Calculated properties

GdCuO3 (R-3c) was studied in r²SCAN and HSE06, where its static dielectric constant κ equals 36.